According to r²SCAN+D3(BJ)-ATM, Mg2Ag3In (P-3m1) has a cell volume per atom of 18.2 Å³/atom.
At the HSE06+D3 level, a freestanding sheet of triclinic Re2 S1 Se2 Te1 (P-1) (N = 2 layers) shows a cleavage energy Ecl of 0.33 J/m^2.